Computed values

Formula, Space group, Theory, Nearest neighbours (Sc–F) [Å], Nearest neighbours (Rb–F) [Å]
RbScF₄, Cmcm, r2SCAN, 1.97, 2.81